InGaZnO4 with an amorphous structure, O atom (neighbours Ga at 1.91 Å (which has 5 O), In at 2.11 Å (5 O), In at 2.15 Å (6 O); 2.41 Å from the defect) at an O vacancy (charge 0; the missing O was bonded to 1 In and 3 Ga; nearest metals Ga at 1.8 Å, Ga at 2.3 Å, Ga at 2.3 Å, In at 2.4 Å and Ga at 3.6 Å), 1 eV line broadening, absolute energy scale set by the measured peak of ZnO / LAK with a full core hole on r²SCAN geometries (remark: such values missed their lab check; a learned potential made the glass; it may ionize in a larger cell) / oxygen K-edge photoabsorption onset (defined by σ reaching 0.25 Mb) 531.45 eV / O K-edge XAS intensity-weighted average energy (IWAE, 528–548 eV) 538.40 eV / location of the 1st of 5 maxima in the O K-edge absorption cross-section 533.2 eV / energy of the 2nd of 5 peaks in the O K-edge XANES 535.8 eV / O K-edge XANES peak position (peak 3 of 5) 538.5 eV / X-ray absorption peak energy Ep (O K edge, 4th of 5 peaks) 540.8 eV
amorphous In-Ga-O with In:Ga = 3:1, O atom (neighbours In at 1.99 Å (which has 5 O), In at 2.06 Å (5 O), In at 2.17 Å (6 O)), defect-free quenched configuration #4, spectral broadening 1 eV, measured ZnO peak used as the energy calibration standard / r²SCAN with half a core hole (remark: such values missed their lab check; a learned potential made the glass) / oxygen K-edge photoabsorption onset (defined by σ reaching 0.25 Mb) 530.89 eV / O K-edge XAS intensity-weighted average energy (IWAE, 528–548 eV) 538.51 eV / location of the 1st of 2 maxima in the O K-edge absorption cross-section 533.2 eV / energy of the 2nd of 2 peaks in the O K-edge XANES 538.7 eV
amorphous In-Ga-Zn oxide (In:Ga:Zn = 1:2:1), O atom (neighbours Ga at 1.85 Å (which has 4 O), Ga at 1.97 Å (5 O), In at 2.10 Å (5 O)), defect-free, quenched sample 2, 1 eV broadening, energy scale calibrated to ZnO's measured peak / r²SCAN with a full core hole (remark: such values missed their lab check; a learned potential made the glass) / oxygen K-edge photoabsorption onset (defined by σ reaching 0.25 Mb) 532.50 eV / O K-edge XAS intensity-weighted average energy (IWAE, 528–548 eV) 538.42 eV / location of the 1st of 2 maxima in the O K-edge absorption cross-section 533.8 eV / energy of the 2nd of 2 peaks in the O K-edge XANES 536.5 eV